Calculated properties

| crystal | symmetry | system | theory | remark | result |
|---|---|---|---|---|---|
| rutile GeO₂ | - | Ge-site Mo (Mo(Ge)), net magnetization 2 μB (q = 0), 3 μB (q = -1) | HISS | such values missed their lab check | emission width at 0 K (hole capture at charge -1) 0.66 eV |
| transition state of the gas-phase ligand exchange Ru(acac)2(CO)2 + SiH2I2 → Ru(acac)I(CO)2 + SiH2IOC(CH3)(CHC(CH3)(O)) | - | singlet path; acac: acetylacetonate | ωB97X-V | - | Ru-O distance (breaking bond) 2.10 Å; Ru-O Mayer bond order (breaking bond) 0.44; Si-I distance (breaking bond) 2.88 Å; Si-I Mayer bond order (breaking bond) 0.59; Ru-I distance (forming bond) 3.68 Å; Ru-I Mayer bond order (forming bond) 0.15 |
| Ga₂O₃ (amorphous) | - | Ga atom (bonded to 5 O; to 4 O without the defect; 3.51 Å from the defect) at an O vacancy (charge +2; the missing O was bonded to 3 Ga; nearest metals Ga at 1.9 Å, Ga at 2.4 Å, Ga at 2.7 Å, Ga at 3.0 Å and Ga at 3.2 Å) | HSE06 on r²SCAN geometries | such values missed their lab check; a learned potential made the glass | quadrupole coupling C_Q of ⁷¹Ga -19.9 MHz |
| GaAs | - | As-site C adjacent to a Ga vacancy (C(As)–V(Ga)), net magnetization 2 μB (q = -2), 1 μB (q = -3) | r²SCAN | the pair isn't bound at some charges | mass-weighted displacement ΔQ between the charge states (-2/-3) 2.16 amu^½ Å; largest displacement of an atom between the charge states (-2/-3) 0.09 Å |
| S in-diffusion at C49-TiSi₂(021) with Si termination | - | axes a < c < b, 1.2 S atoms/nm², from its most stable site up to 2.37 Å deep to that 2.37 to 4.73 Å deep | rev-vdW-DF2 + harmonic transition-state theory | not checked against measurements; the real surface would probably be partly covered by its own adatoms; a host atom moved far off its site; metastable, as a structure with a displaced host atom lies over 1 eV lower | log10 of the rate constant in s⁻¹ (200 °C) -17.7; log10 of the rate constant in s⁻¹ (300 °C) -12.4; log10 of the rate constant in s⁻¹ (400 °C) -8.7 |
| c-BAs | - | B-site Si adjacent to B-site Si (Si(B)–Si(B)), ground-state configuration in each charge state | DD-r²SCAN | the pair may not be bound; not checked against measurements | relaxation volume (charge +2, Fermi level at the valence band top) 28.4 Å³; relaxation volume (charge +2, Fermi level at the conduction band bottom) 26.3 Å³; slope of the formation energy with tensile biaxial strain in the (001) plane (charge +2, Fermi level at the valence band top, minimum over orientations) -399 meV/%; slope of the formation energy with tensile biaxial strain in the (001) plane (charge +2, Fermi level at the valence band top, maximum over orientations) -387 meV/%; slope of the formation energy with tensile strain under uniaxial stress along [110] (charge +2, Fermi level at the valence band top, minimum over orientations) -199 meV/%; slope of the formation energy with tensile strain under uniaxial stress along [110] (charge +2, Fermi level at the valence band top, maximum over orientations) -182 meV/% |
| H-terminated GaN(0001)-(2×2) with N adatoms | - | reaction Zn(C2H5)2(g) + H* → ZnC2H5* + C2H6(g) (exchange with a surface group; the molecule's C atom bonds to the surface group's H atom, and the rest of the molecule stays on the surface) at a surface N adatom, slab model with a 1.05 nm² lateral cell | ωB97M-V//r²SCAN+rVV10 | not checked against measurements; a lower path may exist | activation barrier (from the adsorbed state) 1.64 eV; transition-state energy (relative to the separated reactants) 0.91 eV; reverse barrier (from the adsorbed products) 2.15 eV; overall barrier (largest rise from any state to a later one, desorption included) 1.64 eV |
| monoclinic HfO₂ | P2₁/c | Hf-site Lu adjacent to Hf-site Sc (Lu(Hf)–Sc(Hf)), charge -1, spin 1/2, about C1 symmetry, nucleus: Hf with 7 O at 2.03 to 2.27 Å, 3.87 Å from the atom with the most spin | r²SCAN on HSE06 geometries | this charge is never the stable one; the isotropic part lacks core polarization | isotropic ¹⁷⁷Hf hyperfine coupling a -3.35 MHz; axial ¹⁷⁷Hf hyperfine coupling b (A∥ = a + 2b) 0.03 MHz |
| the gas-phase ligand exchange Sc(Me-amd)Cp2 + BH3 → ScHCp2 + BH2N(C(CH3)(NCH3))(CH3) | - | Me-amd: N,N'-dimethylacetamidinate | transition-state theory with Eckart tunneling on PBE0-D3(BJ)//ωB97X-D3(BJ) | not checked against measurements; the pair may be trapped as a complex | log10 of the rate constant in cm³ molecule⁻¹ s⁻¹ (100 °C, high-pressure limit) -21.5; log10 of the rate constant in cm³ molecule⁻¹ s⁻¹ (200 °C, high-pressure limit) -20.1; log10 of the rate constant in cm³ molecule⁻¹ s⁻¹ (300 °C, high-pressure limit) -19.1; log10 of the rate constant in cm³ molecule⁻¹ s⁻¹ (400 °C, high-pressure limit) -18.4 |
| HfN | Fm3̄m | freestanding 0.48 nm thick membrane with (110) surface orientation, made, 3-layer slab at 300 K, current in the [001] direction | r²SCAN | not checked against measurements; magnetic here, unlike the bulk, perhaps spuriously | ballistic conductance per width 2.82 G₀/nm; ballistic conductance per cross-sectional area 0.457 ×10¹⁵ S/m²; ratio to the bulk's ballistic conductance per area 0.427; ratio to the bulk's conductivity (at the same constant relaxation time) 0.194; share of the ballistic conductance in the majority spin channel 54 % |
| reduced-density amorphous InGaZnO₄ (ρ = 5.53 g cm⁻³) | - | In atom (with a share of the trapped electrons; neighbours O at 2.09, 2.10 and 2.18 Å; nearest metal In at 2.81 Å; 2.47 Å from the defect) at an O vacancy holding one H (charge -1; as H on metal; the missing O was bonded to 3 In and 1 Zn; nearest metals Zn at 2.1 Å, In at 2.3 Å, In at 2.5 Å, In at 2.5 Å and In at 2.8 Å) | r²SCAN ΔSCF | not checked against measurements; a learned potential made the glass; it may ionize in a larger cell; metals trap two of the electrons, and in HSE06 such forms are almost never as stable as charge +1; without the cell's charged background, about 0.2 eV higher per unit of positive charge | core-level In 3d binding-energy shift (relative to its element's mean in the defect-free film) -0.55 eV |
| orthorhombic Sb₂Se₃ | - | As interstitial (Asᵢ), chemical potentials referenced to the elemental phases | r²SCAN+rVV10 with HSE06 band edges | a lower state may be missing; not checked against measurements | formation energy with Fermi level in mid gap 1.27 eV; most stable charge with Fermi level in mid gap 3 e |
| hexagonal La₂O₃ | - | La-site Ge adjacent to the O self-interstitial (Ge(La)–Oᵢ), charge 0, spin 1/2, about C1 symmetry, nucleus: O with 1 O at 2.19 Å and 5 La at 2.49 to 2.88 Å, with the most spin | r²SCAN on HSE06 geometries | this charge is never the stable one | quadrupole coupling eQVzz/h of ¹⁷O -8.47 MHz; net spin on the atom (in its Voronoi cell) 0.534 electrons |
| o-Hf₀.₅Zr₀.₅O₂(100) on a-SiO₂ | - | Si atom (bonded to 4 O at 1.57 to 1.68 Å; 2.8 Å from the defect's centre; 1.0 Å into the amorphous SiO2 from the interface) at an O vacancy with added F (charge +1; 0.4 Å into the orthorhombic Hf0.5Zr0.5O2 from the interface) in a stack | PBEsol ΔSCF on HSE06 geometries | atoms' shifts narrowly missed their lab check; one small model of the interface; the alloy is an ordered stand-in; the frozen core made Si's shifts 12% too large in test molecules | core-level Si 2p binding-energy shift (relative to the same atom without the defect) 0.51 eV; initial-state part of the Si 2p shift (relative to the same atom without the defect) 0.41 eV; final-state (screening) part of the Si 2p shift (relative to the same atom without the defect) 0.10 eV |
| OH on fluorinated α-Al₂O₃(0001) (5.1 terminal and 5.1 bridging F per nm²) | - | molecular adsorbate, areal density 0.73 nm⁻² | HSE06-D3//r²SCAN+rVV10 | not checked against measurements | adsorption energy (negative if bound) -0.82 eV |
| amorphous Hf2Si2O5N2 | - | reaction Hf-O + H2 → Hf-H + H-O of one molecule with one Hf-O bond, at one 1.96 Å bond picked for a low transition state, with the attacked Hf bonded to 4 O and 2 N, and the leaving O to 1 Si and 1 Hf at an angle of 131° to the bond, in the product | r²SCAN+rVV10 | a learned potential made the glass; other bonds change too; the attacked bond doesn't fully break | distance from the attacked Hf to the leaving O 2.16 Å; distance from the attacked Hf to the molecule's attacking H 2.10 Å; distance from the molecule's attacking H to the transferred H 3.35 Å; distance from the leaving O to the transferred H 1.00 Å |
| a proton bound to O at the head-to-tail 90° domain wall on (101) in tetragonal PbTiO3 | - | charge +1, defect at (0, 0.5, 0.5) of the non-polar parent's cell, one defect per 89 Å² of wall | r²SCAN on r²SCAN+rVV10 geometries | not checked against measurements; the periodic cell distorts the wall's potential step; uncorrected for its images' field, which can attract the wall; a lower bound | highest overall climb for the wall to pass the defect (easier direction) 0.132 eV; highest overall climb for the wall to pass the defect (harder direction) 0.163 eV |
| MgZnO2 (Pmc21) with Mo on 12.5% of the Zn sites (2.6×10²¹ cm⁻³) | - | ordered alloy, periodic array of neutral dopants, at the undoped r2SCAN lattice, site symmetry m, no spin-orbit coupling | HSE06 on r²SCAN geometries | not checked against measurements; the host is distorted throughout the cell; another form is close in energy, and other methods may prefer it; the valence band edge is ill-defined | calculated mean energy of the minority-spin impurity band in the gap (above the valence band edge) 2.28 eV; calculated bottom of the minority-spin impurity band in the gap (above the valence band edge) 1.77 eV; calculated top of the minority-spin impurity band in the gap (above the valence band edge) 2.43 eV; filling of the minority-spin impurity band in the gap 100 %; share on Mo of the minority-spin impurity band in the gap 3 %; share on Mo's neighbors of the minority-spin impurity band in the gap 2 % |
| Ta at the Σ5 (001) twist grain boundary in fcc Ir | - | substituting for Ir, 1.35 solute atoms per nm² | LAK + Landauer transport | the same calculation in r2SCAN missed its lab check on pure metals' clean boundaries; may not be converged | specific resistance added to the clean boundary's 0.076 fΩ m²; specific resistance 0.699 fΩ m²; mean electron reflection probability 58.2 %; Landauer conductance per area 0.8324 ×10¹⁵ S/m² |
| BPSG oxide with atomic ratios B/Si = 3/14 and P/Si = 2/14 (simulation cell Si₂₈B₆P₄O₇₅) | - | reaction P=O + H2 → P(H)-OH of one molecule with one P=O bond, at one 1.46 Å bond picked as typical, with the attacked P bonded to 4 O, and the double bond's O to 1 P | r²SCAN+rVV10 | barely checked against measurements; the glass is a bond-switching model; probably about 0.2 eV too low, to judge by coupled cluster on molecules | transition-state energy (relative to the free gas and the empty glass) 2.13 eV; activation barrier (from the molecule's lowest state beside the bond) 2.23 eV |
| amorphous oxide of In and Ga in the atomic ratio 1:2 | - | 14 O atoms (those within 4 Å of the defect) at an O vacancy (charge +2; the missing O was bonded to 3 In and 1 Ga; nearest metals Ga at 2.3 Å, In at 2.3 Å, In at 2.4 Å, In at 2.7 Å and Ga at 2.9 Å) | r²SCAN | not checked against measurements; a learned potential made the glass; without the cell's charged background, about 0.2 eV higher per unit of positive charge | mean initial-state O 1s binding-energy shift (relative to the same atoms without the defect) -0.01 eV |
| the gas-phase protolysis MoO(CH3O)3Cl + CH3OH → MoO(CH3O)4 + HCl | - | - | transition-state theory with Eckart tunneling on PBE0-D3(BJ)//ωB97X-D3(BJ) | the same calculation in ωB97M-V missed its lab check on rates | log10 of the rate constant in cm³ molecule⁻¹ s⁻¹ (100 °C, high-pressure limit) -15.8; log10 of the rate constant in cm³ molecule⁻¹ s⁻¹ (200 °C, high-pressure limit) -15.5; log10 of the rate constant in cm³ molecule⁻¹ s⁻¹ (300 °C, high-pressure limit) -15.4; log10 of the rate constant in cm³ molecule⁻¹ s⁻¹ (400 °C, high-pressure limit) -15.3 |
| solute Ga at a Σ = 3 (110) twist boundary in BCC Mo | - | 0.84 nm² per solute atom | r²SCAN | this method missed its lab check | segregation energy from a substitutional site in bulk Mo (negative if bound) (most stable site) -0.12 eV |
| Ag_6/SiO₂(101) (α-cristobalite, 2.4 OSiMe3 nm⁻², 2.4 OH nm⁻²) | - | most stable cluster geometry obtained, surface reaction not included | rev-vdW-DF2 | the same calculation in r2SCAN+rVV10 missed its lab check; may include a change of the surface itself; an atom lies within the surface | energy per atom relative to the bulk metal 1.17 eV; binding energy per atom against free atoms (positive if bound) 1.59 eV; energy to split into adsorbed clusters of 4 and 2 atoms 1.48 eV; energy to split into adsorbed clusters of 3 and 3 atoms 2.44 eV |